With PBEsol, we obtain for the rutile VO2 (100) surface in P42/mnm, tetragonal (slab thickness = 6.8 Å) an electronic DOS in a window of about ±0.2 eV centered on the Fermi energy of 0.427 states/eV per atom, a degree of spin polarisation around EF of 76.14 % and a maximum site-projected spin moment of 1.442 μB.
With r2SCAN, we obtain for trigonal PbSi3C3Sn in P3m1, trigonal (remark: doubtful: the k-mesh, or the interpolation on it, may be too coarse) an electronic DOS in a window of about ±0.2 eV centered on the Fermi energy of 0.180 states/eV per atom.
With PBEsol, we obtain for the tetragonal YMnSi (100) surface in P4/nmm, tetragonal (slab thickness = 7.8 Å) an electronic DOS in a window of about ±0.2 eV centered on the Fermi energy of 0.960 states/eV per atom, a degree of spin polarisation around EF of -12.33 % and a maximum site-projected spin moment of 2.097 μB.
With PBE, we obtain for the B20 PdAl (001) surface (slab thickness = 7.4 Å) an electronic DOS in a window of about ±0.2 eV centered on the Fermi energy of 0.318 states/eV per atom.
Calculations on trigonal CoSi2 in P-3m1, trigonal with PBE yield an electronic DOS in a window of about ±0.2 eV centered on the Fermi energy of 0.556 states/eV per atom and an average Fermi velocity of 4.351 10⁵ m/s.
With PBEsol, we obtain for the (001) surface of Be3Cu in C2/m (6.4 Å film) an electronic DOS in a window of about ±0.2 eV centered on the Fermi energy of 0.148 states/eV per atom.
Calculations on the monoclinic Ti3SeS2 (010) surface in Cm, monoclinic (slab thickness = 4.9 Å) with RPBE yield an electronic DOS in a window of about ±0.2 eV centered on the Fermi energy of 0.919 states/eV per atom.
Calculations on the monoclinic Pt3S2Se4 (010) surface in Cm, monoclinic (slab thickness = 7.4 Å) with LDA yield an electronic DOS in a window of about ±0.2 eV centered on the Fermi energy of 0.518 states/eV per atom.